{"formula": "IrO7Sc3", "sg": "C2221, orthorhombic", "xc": "GGA-PBEsol", "remark": "not the ground state", "average DOS within approximately ±0.4 eV of the Fermi level [states/eV per atom]": 0.390, "spin polarization around the Fermi energy [%]": -13.34, "maximum spin magnetic moment on a single atom [μ_B]": 0.764}
{"formula": "GdNi2", "sg": "Fd-3m", "xc": "GGA-PBEsol", "average DOS within approximately ±0.4 eV of the Fermi level [states/eV per atom]": 0.699, "spin polarization around the Fermi energy [%]": -3.76, "maximum spin magnetic moment on a single atom [μ_B]": 6.992}
{"formula": "B2Fe5Si", "sg": "I4/mcm, tetragonal", "xc": "r²SCAN", "average DOS within approximately ±0.4 eV of the Fermi level [states/eV per atom]": 0.534, "spin polarization around the Fermi energy [%]": -41.79, "maximum spin magnetic moment on a single atom [μ_B]": 2.610}
{"formula": "Ti2Ru3Ir3Al4", "sg": "Imm2", "xc": "LDA", "average DOS within approximately ±0.4 eV of the Fermi level [states/eV per atom]": 0.281}
{"formula": "CrPPt5", "sg": "P4/mmm, tetragonal", "xc": "r2SCAN+rVV10", "average DOS within approximately ±0.4 eV of the Fermi level [states/eV per atom]": 0.662, "spin polarization around the Fermi energy [%]": 63.69, "maximum spin magnetic moment on a single atom [μ_B]": 3.421}
{"formula": "PdTa5W4", "sg": "P4/mmm, tetragonal", "xc": "r²SCAN", "average DOS within approximately ±0.4 eV of the Fermi level [states/eV per atom]": 0.730}
{"formula": "CCrN4Ti4", "sg": "C2/m, monoclinic", "case": "neutral titanium vacancy (next to 1 C and 5 N), 30-atom cell", "xc": "r2SCAN+rVV10", "remark": "not the ground state; doubtful: the average over energy may be far from the value at the Fermi level itself, and can even change the other way", "average DOS within approximately ±0.4 eV of the Fermi level [states/eV per atom]": 0.270}
{"formula": "ZrNiSi", "sg": "Imm2", "case": "neutral C interstitial, 24-atom cell", "xc": "optB88-vdW", "average DOS within approximately ±0.4 eV of the Fermi level [states/eV per atom]": 0.549}
{"formula": "Mo4Ta3Ti", "sg": "P4/mmm, tetragonal", "case": "hafnium incorporated on the tantalum sublattice (site 2 of 3), 1 in 12", "xc": "r2SCAN+SOC", "average DOS within approximately ±0.4 eV of the Fermi level [states/eV per atom]": 1.039}
{"formula": "GeNi10Si", "sg": "P-1, triclinic", "xc": "r²SCAN", "average DOS within approximately ±0.4 eV of the Fermi level [states/eV per atom]": 0.950, "spin polarization around the Fermi energy [%]": -46.68, "maximum spin magnetic moment on a single atom [μ_B]": 0.432}
{"formula": "Pt5Se6Te4", "sg": "P-3m1", "case": "Ga substituting for Pt (next to 3 Se and 3 Te), 1 in 20", "xc": "r2SCAN+SOC", "average DOS within approximately ±0.4 eV of the Fermi level [states/eV per atom]": 0.297}
{"formula": "Fe5GaP", "sg": "P4/mmm", "case": "Mn substituting for Fe (12-fold site), 1 in 20", "xc": "r²SCAN", "average DOS within approximately ±0.4 eV of the Fermi level [states/eV per atom]": 0.553, "spin polarization around the Fermi energy [%]": -18.94, "total spin moment per cell [μ_B]": 46.27, "maximum spin magnetic moment on a single atom [μ_B]": 3.057}